Q: What does TASK give for MgMnBi2S4Br2 (space group C2/m) (remark: not the ground state; doubtful)?
A: The effective mass of electrons is 0.52 m_0.

Task: estimate the r2SCAN+rVV10 result for Sn2NiF6 (space group P-3).
Answer: effective mass of electrons 2.08 m_0

Task: estimate the DFT-r2SCAN result for MgAlGaHfO6 (space group R3).
Answer: effective mass of electrons 0.42 m_0

Q: What does SCAN+rVV10 give for MgPb2SSe2 (space group P3m1)?
A: The effective mass of electrons is 0.26 m_0.

Q: What does DFT-PBEsol give for CdZn2STe2 (space group P3m1)?
A: The effective mass of electrons is 0.09 m_0.

Task: estimate the DFT-PBEsol result for NaLiSeO4 (space group I-4).
Answer: effective mass of electrons 0.68 m_0

Q: What does OFR2 give for Sc2SbAsS6 (space group Pm)?
A: The effective mass of electrons is 0.74 m_0.

Task: estimate the DFT-PBEsol result for Ca3MgO12 (space group C2).
Answer: effective mass of electrons 1.89 m_0

Task: estimate the DFT-PBEsol result for a sheet of SbSeO (space group C2) (1 layer).
Answer: effective mass of electrons 0.57 m_0

Task: estimate the DFT (LDA) result for an isolated sheet of H3CdSI3 (space group P1) (2-layer).
Answer: effective mass of electrons 0.39 m_0

Q: What does DFT (LDA) give for Pb2SnSTe2 (space group P-3m1) (remark: doubtful: the gap is so narrow that the bands may be inverted)?
A: The effective mass of electrons is 0.12 m_0.

Q: What does DFT-PBEsol give for RbCl2F (space group P4/mmm)?
A: The effective mass of electrons is 0.46 m_0.

Task: estimate the rev-vdW-DF2 result for an isolated sheet of Pb5SnSe6 (space group Amm2) (1-layer-thick film) (remark: doubtful).
Answer: effective mass of electrons 0.12 m_0

Task: estimate the DFT-PBEsol result for PbGe3STe3 (space group Cm) (remark: doubtful).
Answer: effective mass of electrons 0.28 m_0

Task: estimate the DFT-PBEsol result for Cs2AgBiI2Br4 (space group I4/mmm).
Answer: effective mass of electrons 0.25 m_0

Q: What does HISS give for Fr5AuBr4 (space group I4/mmm)?
A: The effective mass of electrons is 0.41 m_0.

Q: What does TM give for BaSrAgSbO6 (space group I-4) (remark: doubtful)?
A: The effective mass of electrons is 1.86 m_0.

Task: estimate the TM result for WMoSSe3 (space group P2_1/m) (remark: doubtful).
Answer: effective mass of electrons 0.80 m_0

Task: estimate the mTASK result for InSiS3 (space group C2/m).
Answer: effective mass of electrons 1.17 m_0

Task: estimate the DFT-HSE06 result for MgBeSnPbAs4 (space group I-4).
Answer: effective mass of electrons 0.08 m_0

Q: What does DFT-PBEsol give for Bi2InO4F (space group C2/m)?
A: The effective mass of electrons is 0.47 m_0.

Task: estimate the WC result for Ba2SrV2O8 (space group R-3m).
Answer: effective mass of electrons 1.68 m_0

Task: estimate the DFT-PBEsol result for BaHBrCl (space group Pm) (remark: doubtful).
Answer: effective mass of electrons 0.58 m_0

Q: What does DFT-r2SCAN give for Pb3Sn2SeTe4 (space group Imm2)?
A: The effective mass of electrons is 0.15 m_0.